First-principles data

Calculations on a near-interface interstitial H atom in the Al2O3-on-Al0.25Ga0.75N(0001) stack (Ga-face (0001) Al0.25Ga0.75N against a-Al2O3, interface 1, 3.8 Å into the amorphous side, neighbours 1 O (charge +1) or 2 Al (charge -1)) with TASK (remark: one site in one model; its depth differs with its charge; the same calculation in HSE06 missed its lab check) yield a (+1/-1) charge transition level above the VBM of Al0.25Ga0.75N of 2.49 eV.
Calculations on a Ga dangling bond (backed by three N) with Si in place of the Ga near the interface of SiO2 on the polar faces of Al0.25Ga0.75N (0.6 Å deep in Al0.25Ga0.75N, measured from interface 1, its cation face (0001) adjoining SiO2) with r2SCAN (remark: one site in one model; its depth differs with its charge; the same calculation in HSE06 missed its lab check) yield a (+2/+1) charge transition level above the VBM of Al0.25Ga0.75N of 1.55 eV.
Calculations on a •N≡Si2Ga center near the Si3N4 interface with polar Al0.25Ga0.75N surfaces (1.1 Å into the amorphous Si3N4 from interface 1, the metal face, (0001), of Al0.25Ga0.75N against Si3N4) with HISS (remark: one site in one model; the same calculation in HSE06 missed its lab check) yield a (+1/0) charge transition level above the VBM of Al0.25Ga0.75N of 1.81 eV and a (0/-1) charge transition level above the VBM of Al0.25Ga0.75N of 2.14 eV.